First-principles data

Calculations on Hf₅In₃(110) in P4/mmm, #123 (t_film = 10.9 Å) with r2SCAN yield a work function of 4.0 eV.

With PBEsol, we obtain for Cu₆Zn(11-20) in R-3, #148 (t_film = 10.1 Å) a work function of 4.5 eV.

Calculations on the (11-20) surface of Zr2C in R-3m (6.6 Å film) with MS0 yield a work function of 3.0 eV.

With PBEsol, we obtain for a film, in (110) orientation, of NbPd₂ (ca. 9 Å thick, outermost niobium exchanged for hafnium) a work function of 4.4 eV.